DFT results

Task: estimate the r2SCAN+rVV10 result for Ba$_{4}$Bi$_{2}$O in P2$_{1}$/m, #11.
Answer: elastic constant (C46) -2.5 GPa